According to TASK, Si_Al defect near the interface between amorphous Al$_2$O$_3$ and the amorphous SiO$_2$ beneath it (1.0 Å from interface 2 in a-Al$_2$O$_3$, coordinated by 4 O) (remark: one site in one model; a metastable level in HSE06; the same calculation in HSE06 missed its lab check) has a transition level above valence band of amorphous Al2O3 (0/-1) of 4.77 eV.
According to r²SCAN+rVV10, the reaction BH3(g) + Cl* → BH2* + HCl(g) (exchange with a surface group; the two bonds swap partners) at a surface Ge atom on Cl-terminated Ge(001)-(2×1) (slab model with a 2.56 nm² lateral cell) (remark: not checked against measurements) has an adsorption energy before reaction (negative if bound) of -0.50 eV and a reaction energy (from the separated reactants to the separated products) of 0.24 eV.
According to ωB97M-V on a saddle from the learned potential OrbMol-v2, the gas-phase ligand exchange TaH2(CH3O)3 + SiH4 → TaH3(CH3O)2 + SiH3OCH3 (remark: not checked against measurements; DFT didn't confirm this saddle) has a transition-state electronic energy relative to the separated reactants (singlet path) of 9.4 kJ/mol.
At the RPBE on r²SCAN geometries level, dissolved Zr in WN (Pm-3m) (rich limits set by the pure elements or spontaneous vacancies, ignoring other compounds) (remark: not checked against measurements; this route is in doubt) shows an equilibrium activation energy of diffusion as an interstitial, from its most stable site (W-rich) of 6.14 eV and an equilibrium activation energy of diffusion as an interstitial, from its most stable site (N-rich) of 6.44 eV.
At the r²SCAN+rVV10 level, the band of the Ru-C stretch of CH bonded to two C and Ru (mixed with the skeletal bend at CH bonded to two C and Ru; one mode per cell) at the reacting site after the step RuCp2 → Ru(C5H5)* + C5H5* on Ir(111), with a quarter layer of O in fcc hollows (2×2) (1.0 nm² cell) (remark: not checked against measurements; the product may have lower forms) shows an infrared intensity (per cell, field normal to the surface) of 0.0 km/mol.
According to CCSD(T)//ωB97X-D3(BJ), the gas-phase dissociative ionization e⁻ + Bi(NMe2) → Bi + NMe2⁺ (rearranged) + 2 e⁻ (remark: not checked against measurements; a ground state's spin is unsure) has a thermochemical threshold energy at 0 K of 7.20 eV.
At the HSE06 + one-dimensional multiphonon theory level, Nb on Hf's site next to interstitial H in monoclinic HfO2 (P21/c) (net spin 0 μB at charge +2 and 1 μB at charge +1, in a metastable form at charge +1) (remark: the pair isn't bound at some charges; from an extrapolated curve; other routes probably dominate; such values missed their lab check badly, and real capture can be far faster) shows a direct multiphonon capture cross-section at 300 K (electron capture at charge +2) of 1.8e-17 cm², a direct multiphonon capture cross-section at 150 K (electron capture at charge +2) of 1.6e-17 cm², a direct multiphonon capture cross-section at 450 K (electron capture at charge +2) of 3.4e-17 cm², a direct multiphonon capture coefficient at 300 K (electron capture at charge +2) of 1.6e-10 cm³/s and an activation energy of the capture cross-section near 300 K (electron capture at charge +2) of 0.03 eV.
According to DFT-r2SCAN, NbAl3 (I4/mmm) (D022 structure, in compression along [001], other stresses relaxed) has a stiffness of the softest long-wavelength acoustic wave (at 14% compressive strain) of 28.4 GPa.
At the DFT-r2SCAN level, a Zn atom (bonded to 4 O; 2.92 Å from the defect) at an O vacancy holding one H (charge +1; as H on metal; the missing O was bonded to 5 Zn; nearest metals Zn at 2.1 Å, Zn at 2.1 Å, Zn at 2.4 Å, Zn at 2.4 Å and Zn at 2.8 Å) in amorphous GaZnO_x (Ga/Zn = 1/5) (remark: not checked against measurements; a learned potential made the glass; without the cell's charged background, about 0.2 eV higher per unit of positive charge; with the core hole its sign may differ) shows an initial-state Zn 1s binding-energy shift (relative to its element's mean in the defect-free film) of -0.40 eV and an initial-state Zn 1s binding-energy shift (relative to the same atom without the defect) of 0.07 eV.
At the DFT-r2SCAN level, polar orthorhombic (Pca21) ZrO2 with Ti on 12.5% of the cation sites ((111) film at +2% biaxial strain, one quasi-random Zr28Ti4O64 cell, uniform polarization reversal through the tetragonal structure) (remark: not checked against measurements; the polar phase is strongly distorted) shows a switching barrier of 28.5 meV per formula unit, an energy of the reversed state relative to the start, with the dopants left in place of 18.7 meV per formula unit and a spontaneous polarization (half the charge switched along c) of 34.3 μC/cm².
According to DFT-r2SCAN, interstitial hydrogen near the HfSiO$_4$/Si(001) heterointerface (0.2 Å into the amorphous HfSiO4 from interface 1, the upper (001) face of Si against HfSiO4, bonded to 1 Hf + 1 Si at charge +1, bonded to 1 Si at charge -1, Fermi level at the VBM of Si, against H2 molecules) (remark: one site in one model; its rebonding leaves an atom further out short of a bond; not checked against measurements) has a formation energy (charge 0) of 1.00 eV.
According to r²SCAN + Kubo-Greenwood on PBEsol geometries, a random distribution of Mg on the Ti sublattice of Si$_2$Ti (Fddd, No. 70) (6.2 defects per 100 lattice sites, i.e. 19% of the Ti sublattice, static lattice, directionally averaged) has a residual resistivity of 103 μΩ cm and a residual resistivity per defect concentration of 17 μΩ cm per % of sites.
According to DFT-r2SCAN, amorphous Ru$_{50}$Zr$_{50}$ with one Zr atom replaced by Li (unweighted average over sites) (remark: not checked against measurements; a learned potential made the glass; only 1 site gave a value) has a substitution energy (against bulk Li and bulk Zr) of 1.75 eV.
At the DD-PBE0 on HSE06 geometries level, a defect pair of P on the Si site and Ti on the Si site in 4H-CSi (4H polytype, charge 0, spin 1/2, on the quasi-cubic site of Si and the quasi-cubic site of Si, about C1 symmetry, nucleus: Si with 4 C at 1.84 to 1.89 Å, 3.09 Å from the atom with the most spin) shows a net spin on the atom (in its Voronoi cell) of 0.011 electrons.
According to RPBE//rev-vdW-DF2, formation of cyclo[C(CH$_2$CH$_3$)(SiI)CHCHCHCH]* and I* from cyclo[C(CH$_2$CH$_3$)(SiI$_2$)CHCHCHCH]* on the CoSi$_2$(110) facet with Co/Si termination (remark: the top lies below the separated reactants or products) has an activation barrier from the adsorbed reactant of -0.09 eV.
According to DFT-r2SCAN, an extra O atom in amorphous W50Si20N30 (mean over cells, at the highest saddle of the easiest endless path) (remark: a learned potential made the glass) has a distance from O to the nearest host atom of 1.75 Å and a coordination number of O of 3.7.